Calculated properties

At the PBEsol on HSE06 geometries level, a germanium–silicon defect pair (GeY–SiY) in cubic yttria (charge +1, spin 1/2, on the Y site with 6 O at a mean 2.28 Å and the Y site with 6 O at a mean 2.28 Å, about C1 symmetry, nucleus: Y with 6 O at 2.25 to 2.37 Å, 3.79 Å from the atom with the most spin) (remark: this charge is never the stable one; the isotropic part lacks core polarization) shows an isotropic hyperfine constant a of yttrium-89 of -8.79 MHz and an anisotropic ⁸⁹Y hyperfine parameter b (A∥ = a + 2b) of -0.90 MHz.